crystal, symmetry, system, method, remark, result
hexagonal FeCo9, P-6m2, -, PET-OMat-S (machine-learned potential), -, elastic constant C44 74.16 GPa; Poisson's ratio (Hill average) 0.233
Rh2In2Sn, P4/mbm, "Si substituting for Sn, 1 in 6", BEEF-vdW, -, substitution energy 0.07 eV
monoclinic Y4PtSe2S, P2/m, "La substituting for Y (La_Y) (next to 2 Pt, 1 S and 3 Se), 1 out of 16", rev-vdW-DF2, doubtful: it includes the strain energy of another functional's geometry, substitution energy 0.12 eV
orthorhombic MgAl2O4, Cmcm, -, HLE17, -, calculated widest gap near the Fermi level 5.942 eV; calculated gap between filled and empty levels 5.942 eV